Relaxed structures from a DFT study of a regular Si-O bond near the interface of SiO2 on Ge(001)

They can include metastable forms and reference structures, such as a clean host or a free molecule. Learned potentials proposed many of the starting structures, and made any amorphous part.

A reaction's end (Ge96H6O71Si30), relaxed in r2SCAN:
203
Lattice="11.3532 0 0 0 11.3532 0 -0.0758 -0.4005 28.642" pbc="T T T"
O 11.328 5.691 0.361
O 5.634 11.21 0.363
Ge 9.814 10.111 0.628
Ge 6.922 6.857 0.795
Ge 10.26 4.372 0.874
Ge 6.685 1.111 1.045
Ge 3.635 3.687 1.043
Ge 4.498 10.04 1.038
Ge 1.992 1.842 1.096
Ge 1.126 6.787 1.144
Ge 11.158 8.574 2.147
Ge 8.419 5.457 2.152
Ge 0.042 2.734 2.288
Ge 5.64 8.328 2.308
Ge 8.429 11.268 2.269
Ge 5.45 2.723 2.361
Ge 2.696 5.46 2.428
Ge 2.846 11.287 2.364
Ge 9.806 7.017 3.576
Ge 1.319 9.834 3.64
Ge 9.887 1.323 3.654
Ge 7.014 4.106 3.657
Ge 4.178 6.934 3.707
Ge 7.083 9.769 3.712
Ge 4.212 1.264 3.876
Ge 1.308 4.108 3.877
Ge 8.445 2.712 5.09
Ge 5.626 5.537 5.112
Ge 11.21 5.614 5.107
Ge 2.733 8.389 5.074
Ge 8.466 8.357 5.129
Ge 11.286 11.243 5.098
Ge 2.762 2.687 5.237
Ge 5.659 11.174 5.174
Ge 9.824 4.166 6.525
Ge 1.325 6.985 6.535
Ge 7.023 6.96 6.541
Ge 4.162 9.778 6.531
Ge 9.884 9.8 6.529
Ge 1.32 1.273 6.585
Ge 7.063 1.281 6.552
Ge 4.212 4.133 6.57
Ge 11.26 2.742 7.937
Ge 2.762 5.556 7.948
Ge 5.588 8.366 7.939
Ge 5.626 2.698 7.972
Ge 8.425 5.552 7.976
Ge 11.285 8.399 7.98
Ge 2.754 11.203 7.966
Ge 8.467 11.21 7.958
Ge 4.185 1.269 9.375
Ge 9.868 1.31 9.351
Ge 1.347 4.128 9.375
Ge 7.03 4.126 9.4
Ge 4.185 6.963 9.374
Ge 9.854 6.967 9.397
Ge 1.343 9.814 9.409
Ge 7.007 9.79 9.351
Ge 11.272 -0.077 10.789
Ge 2.764 2.686 10.794
Ge 8.454 2.688 10.787
Ge 5.595 5.54 10.797
Ge 11.29 5.543 10.803
Ge 2.786 8.393 10.785
Ge 8.413 8.398 10.797
Ge 5.599 11.195 10.788
Ge 7.035 1.253 12.186
Ge 4.199 4.094 12.203
Ge 9.886 4.079 12.208
Ge 1.374 6.989 12.185
Ge 6.991 6.976 12.228
Ge 4.182 9.797 12.242
Ge 9.811 9.883 12.176
Ge 1.342 1.291 12.256
Ge 11.288 8.497 13.493
Ge 5.638 2.646 13.598
Ge 2.792 5.533 13.583
Ge 8.437 5.507 13.555
Ge 2.738 -0.163 13.671
Ge 8.397 -0.116 13.698
Ge 11.282 2.69 13.71
Ge 5.564 8.378 13.697
Ge 9.912 6.991 14.796
Ge 4.172 1.274 15.037
Ge 7.068 4.063 14.993
Ge 1.331 4.218 15.06
Ge 4.127 6.951 15.104
Ge 1.331 9.761 15.108
Ge 6.967 9.791 15.14
Ge 9.835 1.274 15.16
Ge 0.363 6.184 16.195
Ge 3.036 3.012 16.3
Ge 5.479 5.303 16.331
Ge 8.692 8.462 16.261
Ge 8.778 3.064 16.432
Ge 2.22 7.853 16.351
Ge 5.519 -0.115 16.525
Ge 11.005 10.917 16.508
H 9.856 4.135 16.595
O 9.957 9.537 16.834
O 4.211 4.202 16.906
O 6.614 0.992 17.369
O 10.839 6.056 17.748
O 2.426 2.333 17.832
O 6.472 5.681 17.767
O 8.271 7.657 17.766
H 2.508 8.182 17.813
O 4.575 10.424 17.815
O 8.357 2.711 18.127
O 5.699 8.09 18.101
O 11.279 -0.001 18.215
Si 6.933 7.083 18.443
Si 7.023 1.939 18.617
O 1.272 4.533 18.709
Si 5.157 9.375 18.916
O 5.858 2.983 18.984
Si 2.19 3.276 19.12
Si 0.134 5.588 19.151
O 8.934 10.598 19.332
Si 10.538 10.741 19.527
O 3.542 3.899 19.716
O 6.397 9.993 19.723
O 0.802 6.871 19.879
O 11.051 9.25 19.879
O 7.254 1.103 19.974
O 7.254 7.024 20.049
O 4.048 8.858 19.953
H 3.651 0.455 20.102
Si 5.067 3.74 20.147
O 10.386 4.887 20.085
Si 7.617 10.904 20.207
O 1.517 2.436 20.325
O 5.584 5.224 20.432
H 4.088 0.591 20.69
O 10.839 0.363 20.782
Si 0.488 8.188 20.766
Si 6.865 5.875 21.136
O 9.536 2.62 21.206
Si 9.559 4.235 21.303
O 8.053 4.791 21.251
Si 3.39 8.391 21.345
O 1.853 8.884 21.297
O 3.354 6.767 21.476
O 5.162 3.001 21.588
O 1.647 4.557 21.843
O 7.849 10.638 21.777
Si 10.429 1.448 21.899
Si 1.589 2.91 21.877
O 11.05 7.682 22.094
Si 2.65 5.692 22.474
O 0.35 2.17 22.582
O 6.46 6.369 22.636
O 4.182 9.076 22.581
O 2.887 2.425 22.691
O 10.289 4.612 22.704
Si 4.247 3.274 22.899
O 9.646 0.68 23.09
Si 8.16 0.064 23.161
O 3.849 4.831 23.155
O 7.148 1.303 23.387
O 1.754 6.586 23.486
O 4.841 0.135 23.558
Si 0.346 7.404 23.56
Si 4.333 9.996 23.906
O 8.306 5.339 24.128
Si 5.774 1.269 24.23
O 5.057 2.711 24.158
Si 9.893 5.146 24.171
Si 7.037 6.31 24.161
O 0.594 8.841 24.244
O 10.66 6.541 24.439
O 7.944 10.366 24.367
O 7.516 7.798 24.535
O 2.887 10.166 24.589
O 5.469 9.376 24.893
Si 7.07 9.232 25.116
Si 1.611 9.493 25.3
O 10.208 4.129 25.393
O 6.108 5.719 25.374
O 6.078 1 25.804
O 8.284 2.438 26.055
O 2.185 8.312 26.249
O 0.791 10.576 26.193
Si 9.19 3.684 26.575
H 9.63 7.915 26.624
O 7.478 9.266 26.693
Si 6.866 2.05 26.756
O 5.999 3.437 26.845
Si 6.521 4.977 26.779
O 8.153 4.912 26.921
Si 8.634 8.498 27.548
Si 2.43 8.351 27.839
Si 0.799 10.856 27.793
O 9.936 3.234 27.928
O 1.667 0.839 28.067
O 5.923 5.758 28.076
O 7.207 1.463 28.207
O 3.934 8.812 28.187
H 3.913 3.64 28.25
O 2.072 6.909 28.436
O 10.731 -0.321 28.542
O 1.445 9.504 28.472
O 8.051 7.407 28.569

A reaction's end (Ge96H6O71Si30), relaxed in r2SCAN:
203
Lattice="11.3532 0 0 0 11.3532 0 -0.0758 -0.4005 28.642" pbc="T T T"
O 11.288 5.653 0.336
O 5.592 11.199 0.385
Ge 9.785 10.101 0.626
Ge 6.923 6.85 0.76
Ge 10.233 4.338 0.887
Ge 3.615 3.675 1.021
Ge 6.638 1.094 1.08
Ge 1.972 1.831 1.073
Ge 1.082 6.762 1.107
Ge 4.485 10.021 1.093
Ge 8.395 5.449 2.139
Ge 11.131 8.557 2.125
Ge 0.035 2.724 2.291
Ge 5.66 8.316 2.314
Ge 8.411 11.268 2.266
Ge 5.41 2.721 2.37
Ge 2.675 5.458 2.392
Ge 2.815 11.285 2.363
Ge 9.865 1.326 3.641
Ge 6.984 4.109 3.643
Ge 9.78 7.013 3.562
Ge 1.285 9.827 3.617
Ge 4.16 6.93 3.677
Ge 7.08 9.771 3.715
Ge 4.173 1.266 3.879
Ge 1.299 4.113 3.861
Ge 2.713 8.392 5.04
Ge 8.422 2.719 5.066
Ge 5.598 5.54 5.09
Ge 11.192 5.617 5.083
Ge 8.456 8.36 5.124
Ge 11.257 11.242 5.07
Ge 2.737 2.697 5.234
Ge 5.637 11.179 5.158
Ge 7.041 1.294 6.528
Ge 9.799 4.174 6.496
Ge 1.306 6.996 6.506
Ge 6.993 6.968 6.512
Ge 4.133 9.783 6.501
Ge 9.866 9.816 6.513
Ge 1.28 1.277 6.553
Ge 4.191 4.147 6.554
Ge 5.608 2.715 7.945
Ge 11.23 2.75 7.905
Ge 2.743 5.575 7.924
Ge 8.397 5.563 7.938
Ge 5.56 8.376 7.906
Ge 11.271 8.417 7.949
Ge 2.719 11.214 7.923
Ge 8.447 11.231 7.934
Ge 4.143 1.289 9.315
Ge 9.839 1.339 9.333
Ge 1.322 4.138 9.329
Ge 9.826 6.987 9.341
Ge 6.979 9.809 9.305
Ge 7.007 4.149 9.372
Ge 4.165 6.983 9.353
Ge 1.325 9.829 9.382
Ge 5.553 -0.134 10.71
Ge 2.746 2.711 10.746
Ge 11.266 5.568 10.732
Ge 8.38 8.406 10.739
Ge 11.249 -0.058 10.752
Ge 8.431 2.733 10.769
Ge 5.575 5.561 10.776
Ge 2.773 8.417 10.764
Ge 6.953 1.293 12.099
Ge 1.352 6.986 12.125
Ge 9.772 9.888 12.106
Ge 1.326 1.324 12.201
Ge 4.17 4.117 12.175
Ge 9.864 4.161 12.17
Ge 6.97 7.006 12.203
Ge 4.181 9.835 12.204
Ge 11.259 8.487 13.403
Ge 2.739 -0.118 13.616
Ge 8.292 -0.108 13.551
Ge 5.611 2.682 13.576
Ge 11.264 2.75 13.617
Ge 2.765 5.554 13.557
Ge 8.424 5.578 13.562
Ge 5.549 8.41 13.673
Ge 9.898 7.079 14.819
Ge 9.732 1.305 14.895
Ge 4.148 1.314 15.032
Ge 7.058 4.095 14.97
Ge 1.31 4.234 15.038
Ge 1.324 9.747 14.962
Ge 4.104 6.985 15.076
Ge 6.957 9.831 15.111
Ge 11.02 11.069 16.141
Ge 0.334 6.188 16.18
Ge 8.799 3.036 16.331
Ge 3.042 3.077 16.308
Ge 5.495 5.367 16.315
Ge 2.179 7.887 16.315
Ge 8.764 8.646 16.287
Ge 5.501 -0.091 16.509
H 9.909 4.074 16.457
O 4.216 4.279 16.906
O 9.963 9.817 16.863
O 6.625 0.992 17.341
O 0.178 0.893 17.371
O 6.532 5.792 17.713
O 10.806 5.949 17.723
H 1.023 0.762 17.816
O 8.309 7.818 17.777
H 2.472 8.287 17.758
O 4.564 10.473 17.826
O 2.495 2.43 17.881
O 8.412 2.698 18.035
O 5.726 8.166 18.163
Si 6.988 7.175 18.438
Si 7.081 1.951 18.562
O 1.425 4.708 18.755
O 5.934 3.022 18.929
H 0.083 10.314 18.863
Si 5.12 9.435 18.952
Si 0.15 5.625 19.143
Si 2.264 3.394 19.156
O 8.908 10.502 19.434
O 3.634 3.915 19.797
O 0.644 7.03 19.78
O 6.297 10.086 19.83
O 7.326 1.135 19.927
O 3.959 8.906 19.935
Si 10.451 10.419 19.926
O 7.329 7.051 20.037
Si 5.182 3.736 20.145
O 10.521 4.845 20.145
O 1.51 2.554 20.316
Si 7.587 10.935 20.256
O 5.697 5.217 20.451
O 10.832 0.342 20.846
O 10.545 9.051 20.789
Si 0.405 8.037 21.019
Si 6.973 5.901 21.135
O 9.582 2.61 21.251
O 8.173 4.834 21.259
Si 3.315 8.418 21.33
O 1.762 8.888 21.306
Si 9.652 4.223 21.352
O 5.309 2.927 21.548
O 3.287 6.792 21.474
O 7.827 10.72 21.832
Si 1.631 2.938 21.892
Si 10.465 1.444 21.96
O 1.695 4.582 21.968
O 0.016 7.15 22.302
Si 2.778 5.672 22.541
O 0.424 2.144 22.6
O 2.976 2.413 22.597
O 6.585 6.389 22.64
O 4.134 9.09 22.555
Si 4.354 3.225 22.825
O 10.353 4.534 22.781
O 4.047 4.802 23.031
Si 8.179 0.103 23.226
O 9.674 0.7 23.166
O 4.874 0.123 23.521
O 7.177 1.342 23.473
O 2.086 6.481 23.768
Si 0.605 7.156 23.802
Si 4.323 10.002 23.879
O 5.063 2.687 24.15
O 8.461 5.448 24.189
Si 7.133 6.33 24.175
Si 5.771 1.248 24.253
Si 10.002 5.04 24.267
O 0.677 8.692 24.294
O 7.938 10.391 24.415
O 7.531 7.832 24.574
O 2.876 10.206 24.559
O 10.95 6.281 24.695
O 5.448 9.369 24.872
Si 7.046 9.255 25.139
O 6.186 5.685 25.346
Si 1.654 9.476 25.306
O 10.186 3.924 25.42
O 5.999 0.956 25.836
O 8.237 2.326 26.096
O 0.782 10.533 26.179
O 2.304 8.344 26.258
Si 9.164 3.552 26.614
H 9.611 8.001 26.581
O 7.419 9.29 26.726
Si 6.797 2.007 26.781
O 5.963 3.415 26.816
Si 6.536 4.937 26.763
O 8.161 4.813 26.937
Si 8.604 8.515 27.536
Si 0.787 10.83 27.779
Si 2.442 8.33 27.857
O 1.64 0.824 28.045
O 9.902 3.127 27.979
O 5.928 5.732 28.048
O 7.126 1.465 28.247
H 3.91 3.621 28.231
O 3.941 8.726 28.279
O 1.997 6.882 28.378
O 10.716 -0.354 28.521
O 8.065 7.35 28.498
O 1.456 9.494 28.467

A reaction's end (Ge96H6O71Si30), relaxed in r2SCAN:
203
Lattice="11.3532 0 0 0 11.3532 0 -0.0758 -0.4005 28.642" pbc="T T T"
O 11.332 5.692 0.37
O 5.64 11.212 0.373
Ge 9.825 10.112 0.643
Ge 6.931 6.863 0.798
Ge 10.269 4.372 0.89
Ge 3.642 3.69 1.048
Ge 6.694 1.111 1.052
Ge 1.999 1.846 1.105
Ge 1.132 6.789 1.149
Ge 4.506 10.041 1.053
Ge 8.428 5.465 2.157
Ge 11.167 8.575 2.157
Ge 0.051 2.735 2.301
Ge 5.649 8.33 2.318
Ge 8.436 11.269 2.279
Ge 5.458 2.726 2.363
Ge 2.703 5.462 2.433
Ge 2.853 11.291 2.372
Ge 9.813 7.02 3.585
Ge 1.326 9.838 3.647
Ge 9.892 1.325 3.663
Ge 7.019 4.112 3.659
Ge 4.184 6.937 3.714
Ge 7.09 9.771 3.721
Ge 4.22 1.269 3.881
Ge 1.317 4.111 3.886
Ge 8.448 2.717 5.093
Ge 5.631 5.538 5.117
Ge 11.215 5.616 5.113
Ge 2.738 8.392 5.079
Ge 8.472 8.359 5.137
Ge 11.291 11.244 5.104
Ge 2.769 2.689 5.244
Ge 5.663 11.177 5.179
Ge 9.826 4.169 6.529
Ge 1.329 6.989 6.539
Ge 7.026 6.962 6.546
Ge 4.165 9.781 6.535
Ge 9.888 9.802 6.535
Ge 1.324 1.275 6.59
Ge 7.067 1.286 6.556
Ge 4.217 4.136 6.576
Ge 11.26 2.742 7.939
Ge 5.589 8.368 7.942
Ge 5.628 2.7 7.977
Ge 2.764 5.559 7.951
Ge 8.426 5.554 7.981
Ge 11.288 8.401 7.985
Ge 2.757 11.205 7.971
Ge 8.469 11.214 7.96
Ge 4.187 1.272 9.379
Ge 9.869 1.311 9.354
Ge 1.346 4.129 9.373
Ge 7.032 4.128 9.404
Ge 4.185 6.966 9.376
Ge 9.855 6.969 9.401
Ge 1.344 9.816 9.413
Ge 7.007 9.795 9.35
Ge 11.271 -0.076 10.793
Ge 2.759 2.688 10.792
Ge 8.454 2.689 10.79
Ge 5.593 5.542 10.798
Ge 11.29 5.54 10.803
Ge 2.785 8.394 10.788
Ge 8.411 8.403 10.795
Ge 5.602 11.198 10.79
Ge 7.037 1.255 12.192
Ge 4.19 4.097 12.199
Ge 9.885 4.077 12.21
Ge 1.372 6.985 12.185
Ge 6.989 6.982 12.223
Ge 4.18 9.801 12.239
Ge 9.808 9.885 12.178
Ge 1.339 1.296 12.259
Ge 8.433 5.511 13.544
Ge 11.279 8.487 13.488
Ge 5.623 2.648 13.59
Ge 2.788 5.533 13.588
Ge 2.736 -0.16 13.669
Ge 8.401 -0.112 13.705
Ge 11.279 2.688 13.719
Ge 5.559 8.382 13.691
Ge 9.904 6.985 14.799
Ge 4.165 1.279 15.04
Ge 7.046 4.076 14.969
Ge 1.326 4.22 15.068
Ge 4.123 6.959 15.103
Ge 1.328 9.751 15.089
Ge 6.959 9.794 15.134
Ge 9.837 1.274 15.181
Ge 0.357 6.185 16.203
Ge 3.037 3.021 16.308
Ge 5.479 5.319 16.33
Ge 2.216 7.856 16.349
Ge 8.674 8.457 16.252
Ge 8.754 3.088 16.398
Ge 5.52 -0.108 16.521
H 9.821 4.171 16.535
Ge 11.014 10.887 16.502
O 9.944 9.526 16.821
O 4.212 4.217 16.896
O 6.628 0.993 17.355
O 6.458 5.69 17.778
O 10.843 6.053 17.762
O 8.252 7.666 17.764
H 2.505 8.201 17.808
O 4.579 10.443 17.82
O 2.457 2.36 17.857
O 8.304 2.788 18.095
O 5.678 8.093 18.129
O 0.01 -0.112 18.213
H 11.151 2.225 18.233
H 10.66 2.725 18.475
Si 6.921 7.091 18.455
Si 7.011 1.961 18.596
O 1.318 4.577 18.723
Si 5.164 9.401 18.924
O 5.82 2.967 18.973
Si 2.228 3.317 19.137
Si 0.163 5.61 19.162
O 8.962 10.642 19.3
Si 10.564 10.732 19.534
O 3.567 3.97 19.727
O 6.425 10.023 19.695
O 0.822 6.903 19.877
O 7.282 1.135 19.953
O 4.061 8.926 19.987
O 11.005 9.243 19.965
O 10.436 4.898 20.114
O 7.261 7.037 20.058
Si 5.082 3.745 20.157
Si 7.644 10.935 20.181
O 1.588 2.458 20.348
O 5.638 5.208 20.463
O 10.872 0.399 20.75
Si 0.498 8.187 20.803
O 9.561 2.64 21.215
Si 6.904 5.891 21.158
Si 9.603 4.254 21.331
O 8.106 4.827 21.278
O 1.86 8.9 21.318
Si 3.401 8.418 21.364
O 3.38 6.791 21.476
O 5.156 2.972 21.579
O 7.879 10.658 21.749
Si 10.459 1.461 21.888
Si 1.623 2.93 21.901
O 1.68 4.577 21.867
O 11.091 7.638 22.13
Si 2.696 5.709 22.483
O 0.376 2.181 22.58
O 4.187 9.087 22.611
O 2.902 2.446 22.745
O 10.331 4.614 22.737
O 6.498 6.387 22.657
Si 4.277 3.278 22.908
Si 8.19 0.068 23.141
O 9.68 0.675 23.071
O 3.906 4.846 23.143
O 7.182 1.308 23.379
O 1.818 6.597 23.518
O 4.865 0.15 23.559
Si 0.399 7.394 23.594
Si 4.352 10.017 23.926
Si 5.81 1.277 24.226
O 5.108 2.727 24.158
Si 9.936 5.149 24.204
O 8.351 5.365 24.152
Si 7.07 6.319 24.183
O 0.631 8.847 24.25
O 7.969 10.364 24.341
O 10.726 6.529 24.486
O 7.534 7.807 24.572
O 2.911 10.197 24.619
O 5.493 9.398 24.908
Si 7.095 9.254 25.123
Si 1.635 9.508 25.314
O 10.234 4.123 25.42
O 6.138 5.711 25.385
O 6.109 0.997 25.799
O 8.307 2.433 26.066
O 0.798 10.579 26.205
O 2.208 8.323 26.258
Si 9.21 3.676 26.595
H 9.645 7.931 26.633
O 7.513 9.316 26.696
Si 6.888 2.044 26.762
Si 6.54 4.968 26.792
O 6.019 3.429 26.853
O 8.172 4.904 26.942
Si 8.647 8.517 27.553
Si 0.808 10.859 27.806
Si 2.441 8.353 27.85
O 9.948 3.222 27.951
O 1.674 0.844 28.076
O 5.933 5.746 28.087
O 7.223 1.451 28.212
O 3.946 8.805 28.206
H 3.916 3.642 28.254
O 2.072 6.91 28.437
O 1.458 9.508 28.483
O 10.743 -0.32 28.559
O 8.038 7.421 28.552

A reaction's end (Ge96H6O71Si30), relaxed in r2SCAN:
203
Lattice="11.3532 0 0 0 11.3532 0 -0.0758 -0.4005 28.642" pbc="T T T"
O 8.266 7.779 0.027
O 0.022 5.691 0.341
O 5.687 11.229 0.351
Ge 9.831 10.13 0.602
Ge 6.968 6.874 0.817
Ge 10.287 4.386 0.851
Ge 3.668 3.692 1.048
Ge 4.534 10.06 1.005
Ge 6.696 1.135 1.086
Ge 2.025 1.849 1.087
Ge 1.156 6.794 1.141
Ge 11.175 8.581 2.123
Ge 8.445 5.443 2.154
Ge 0.071 2.743 2.267
Ge 5.67 8.351 2.293
Ge 2.881 11.291 2.349
Ge 8.46 11.28 2.26
Ge 5.455 2.724 2.4
Ge 2.726 5.466 2.424
Ge 9.929 1.325 3.64
Ge 9.836 7.018 3.561
Ge 1.353 9.826 3.611
Ge 7.048 4.096 3.662
Ge 4.219 6.94 3.69
Ge 7.116 9.78 3.703
Ge 4.224 1.256 3.892
Ge 1.339 4.108 3.866
Ge 8.487 2.704 5.082
Ge 5.666 5.541 5.098
Ge 11.244 5.617 5.093
Ge 2.77 8.389 5.052
Ge 8.502 8.361 5.115
Ge 11.331 11.237 5.071
Ge 2.784 2.688 5.239
Ge 5.695 11.176 5.171
Ge 7.107 1.279 6.545
Ge 9.866 4.162 6.508
Ge 1.369 6.985 6.516
Ge 7.065 6.958 6.524
Ge 4.199 9.77 6.514
Ge 9.931 9.803 6.509
Ge 1.353 1.256 6.57
Ge 4.255 4.133 6.555
Ge 11.295 2.723 7.909
Ge 2.809 5.557 7.93
Ge 5.63 8.361 7.915
Ge 8.517 11.21 7.944
Ge 5.674 2.701 7.96
Ge 8.466 5.548 7.956
Ge -0.018 8.4 7.961
Ge 2.802 11.2 7.95
Ge 9.91 1.314 9.348
Ge 1.398 4.097 9.324
Ge 7.054 9.783 9.317
Ge 4.241 1.261 9.357
Ge 7.082 4.125 9.392
Ge 4.242 6.957 9.357
Ge 9.901 6.962 9.365
Ge 1.398 9.81 9.395
Ge -0.019 5.501 10.732
Ge 11.322 -0.08 10.77
Ge 2.821 2.685 10.763
Ge 8.504 2.697 10.795
Ge 5.652 5.539 10.792
Ge 2.858 8.393 10.766
Ge 8.449 8.387 10.761
Ge 5.673 11.194 10.763
Ge 1.438 6.917 12.078
Ge 9.843 9.869 12.129
Ge 7.094 1.246 12.188
Ge 1.404 1.296 12.221
Ge 4.262 4.076 12.187
Ge 9.94 4.103 12.209
Ge 7.054 6.973 12.227
Ge 4.279 9.793 12.221
Ge -0.035 8.387 13.322
Ge 2.855 5.531 13.541
Ge 2.818 -0.164 13.606
Ge 5.688 2.635 13.606
Ge 8.495 5.529 13.588
Ge 8.465 -0.124 13.694
Ge -0.002 2.702 13.679
Ge 5.655 8.38 13.713
Ge 9.988 7.032 14.812
Ge 1.372 9.642 14.828
Ge 4.215 1.258 15.046
Ge 7.12 4.06 15.008
Ge 1.401 4.235 15.03
Ge 9.935 1.27 15.127
Ge 4.177 6.945 15.077
Ge 7.058 9.796 15.185
Ge 0.445 6.192 16.178
Ge 3.097 3.033 16.291
Ge 5.518 5.315 16.342
Ge 2.266 7.89 16.273
Ge 8.873 8.567 16.327
Ge 11.251 10.878 16.262
Ge 8.846 3.038 16.422
Ge 5.556 -0.125 16.554
H 9.918 4.116 16.585
O 4.305 4.159 16.963
O 10.1 9.69 16.956
O 6.67 0.944 17.422
O 1 -0.113 17.6
H 1.366 0.786 17.65
O 10.925 6.025 17.731
H 2.516 8.342 17.705
O 2.387 2.358 17.807
O 6.461 5.824 17.764
O 8.402 7.664 17.771
O 4.544 10.48 17.835
O 8.415 2.707 18.118
O 5.898 8.331 18.134
Si 7.016 7.193 18.44
H 10.213 0.15 18.636
Si 7.151 1.861 18.666
O 1.418 4.611 18.762
Si 5.087 9.448 18.972
Si 2.217 3.268 19.14
O 5.981 2.846 19.162
Si 0.198 5.597 19.155
O 3.613 3.7 19.784
O 11.139 9.318 19.812
Si 10.185 10.62 19.785
O 7.561 0.981 19.95
O 0.793 6.902 19.899
O 3.953 8.73 19.861
O 8.682 9.996 19.91
O 6.038 10.201 20.025
O 10.447 4.843 20.052
O 7.241 7.071 20.053
Si 5.139 3.66 20.246
O 1.427 2.427 20.277
O 5.61 5.18 20.405
Si 7.432 10.821 20.493
Si 0.479 8.235 20.759
O 10.587 0.204 21.053
Si 6.865 5.891 21.106
O 9.509 2.637 21.227
O 8.09 4.848 21.203
Si 9.578 4.253 21.275
Si 3.374 8.364 21.327
O 1.845 8.88 21.348
O 3.333 6.742 21.496
O 5.217 3.037 21.744
Si 1.523 2.886 21.839
O 1.602 4.535 21.805
Si 10.307 1.458 22.018
O 10.985 7.757 22.07
O 7.522 10.79 22.092
Si 2.576 5.68 22.468
O 4.219 9.1 22.507
O 0.305 2.146 22.584
O 2.848 2.395 22.598
O 6.436 6.384 22.601
O 10.293 4.641 22.681
Si 4.162 3.267 22.957
O 3.741 4.818 23.2
O 9.488 0.849 23.275
Si 8.014 0.218 23.413
O 1.656 6.583 23.445
Si 0.267 7.431 23.534
O 4.806 0.13 23.668
O 7.025 1.466 23.662
Si 4.325 9.957 23.885
Si 9.855 5.155 24.144
O 8.269 5.347 24.082
Si 7.037 6.367 24.116
O 4.806 2.701 24.305
O 0.526 8.84 24.265
Si 5.609 1.312 24.415
O 10.586 6.567 24.417
O 7.549 7.865 24.435
O 2.857 10.078 24.526
O 7.873 10.49 24.613
O 5.437 9.31 24.885
Si 7.036 9.216 25.159
Si 1.587 9.468 25.291
O 10.164 4.12 25.351
O 6.118 5.824 25.361
O 5.918 1.071 25.994
O 8.219 2.466 26.1
O 0.818 10.588 26.183
O 2.159 8.294 26.251
Si 9.162 3.707 26.561
H 9.632 7.902 26.609
O 7.393 9.094 26.747
Si 6.803 2.139 26.838
Si 6.53 5.076 26.763
O 5.976 3.552 26.86
O 8.162 4.971 26.891
Si 8.649 8.455 27.565
Si 2.449 8.366 27.833
Si 0.822 10.868 27.783
O 9.939 3.272 27.901
O 1.697 0.846 28.057
O 5.962 5.886 28.053
O 3.952 8.864 28.142
O 7.18 1.612 28.303
H 3.978 3.64 28.262
O 10.75 -0.301 28.523
O 2.137 6.929 28.464
O 1.457 9.513 28.468
